DFT results

r2SCAN gives tetragonal Sc5Rh4Ag [P4/mmm, tetragonal] an interband contribution to ε_2 at 3 eV of 6.7 and an interband contribution to ε_2 at 5 eV of 11. Experiment gives Na5Fe3F14 (chiolite type) a saturation moment per atom of 0.226 μB. r2SCAN+U predicts that Na5Fe3F14 [P21/c] has a volume magnetization μ_0M of 0.21 T. r2SCAN gives GdNiGe2 [Cmcm] a Ni–Ge nearest-neighbor distance of 2.30 Å and a Gd–Ge nearest-neighbor distance of 3.13 Å. r2SCAN gives monoclinic SrMg3Ga2 [C2/m, monoclinic] an interband contribution to ε_2 at 0.5 eV of 47, an interband contribution to ε_2 at 0.75 eV of 38, an interband contribution to ε_2 at 1 eV of 31, an interband contribution to ε_2 at 1.25 eV of 31, an interband contribution to ε_2 at 1.5 eV of 24 and an interband contribution to ε_2 at 2 eV of 22. r2SCAN gives rhombohedral BaPt3 [R-3m, rhombohedral] a maximum ρλ over the transport axes of 160 ×10⁻¹⁶ Ω m². r2SCAN predicts that Ca2Al3Sn [R-3m] has an elastic tensor component C11 of 120 GPa, an elastic tensor component C12 of 29.2 GPa, an elastic tensor component C13 of 37.0 GPa, an elastic tensor component C33 of 67.2 GPa, an elastic tensor component C44 of 43.0 GPa and an elastic tensor component C14 of 0.7 GPa. r2SCAN+U shifted to the HSE06 gap predicts that K2Mn2(P2O7)F2 [Pbcn] has a refractive index in the long-wavelength limit of 1.57, a high-frequency dielectric constant of 2.48, a n at 589 nm of 1.59, a long-wavelength birefringence of 0.015, a birefringence Δn at 589 nm of 0.016 and an Abbe number of 71. r2SCAN gives Ca6Ag2Sn7 [C2/m] a maximum ρλ over the transport axes of 278 ×10⁻¹⁶ Ω m².